HSE06 on r2SCAN geometries predicts that the perfect 0° (screw) dislocation in cubic InP (#216) (Burgers vector 1/2⟨110⟩, line along ⟨110⟩, core structure: shuffle set, in the middle of a six-membered ring, dipole array with cores 20 Å apart) (remark: not checked against measurements) has a line energy of the dislocation, sum of core energy and elastic strain energy of 0.706 eV/Å.

dielectric-dependent r2SCAN hybrid on r2SCAN geometries gives the perfect 0° (screw) dislocation in cubic AlAs (#216) (Burgers vector 1/2⟨110⟩, line along ⟨110⟩, core structure: glide set, reconstructed with a double period, dipole array with cores 20 Å apart) (remark: not checked against measurements) a line energy of the dislocation, sum of core energy and elastic strain energy of 0.872 eV/Å.